Calculated properties

- RuPdSi4 in R-3m: r2SCAN enthalpy of formation -0.25 eV atom⁻¹
- Au₃LaGe in Cm, #8: v2-sregTM density of electronic states g(E) within roughly 0.2 eV on either side of the Fermi level 0.434 states/eV per atom
- CuPd₇As₂(100) in I4/mmm, #139, 7.9 Å thick layer: HSEsol theoretical Eg 0.00 eV
- V3Ir in Fm-3m, (110) surface, 6.3 Å film: r2SCAN specific surface energy 3.03 J/m2
- CuK₂O₂(110) in I4/mmm, #139, 10.9 Å thick layer: PBEsol net spin moment 0.20 μ_B/atom
- CSi7 in C2/m: HSEsol density of electronic states g(E) within roughly 0.4 eV on either side of the Fermi level 0.319 states/eV per atom
- Au₃Mn in P6₃/mmc, #194: r2SCAN (remark: not the ground state) average volume per atom 17.0 Å³/atom
- tantalum pentoxide in Pmmn, #59, vanadium substituting for tantalum, 12.5% V-doped: HSE06 lattice parameter along the a axis 3.807 Å, lattice parameter b 12.82 Å, c 3.883 Å, average distance from the dopant site to its 6 nearest neighbors 1.910 Å, relative variation of the volume per atom -1.665 %